Computed values

formula; symmetry; method; result
MgCd2O3; Cc, no. 9; DFT (r2SCAN); highest zone-centre vibration of the computed cell 529.9 cm⁻¹
V2Au; C2/m, no. 12; DFT-PBEsol; elastic Debye temperature 320.3 K